Simulation summary

With DFT (LDA), we obtain for a sheet of BN in Fmm2 (1L) an ionization potential of 6.1 eV. With MACE-MPA-0 (machine-learned potential), we obtain for CuPt-ordered InAs0.5Sb0.5 in R3m a volume per atom of 33 Å3/atom. Calculations on a sheet of Mo2ReS5Se in Cm (1L) with PBE+D3(BJ) yield a mean NN distance of 2.405 Å, a thickness excluding van der Waals radii of 3.286 Å, a lattice parameter a of 3.213 Å and a b of 16.44 Å. Calculations on the BeF2(10-11) surface in P6_222 (d_slab = 6.6 Å) with DFT-r2SCAN yield an electron affinity χ of 2.1 eV.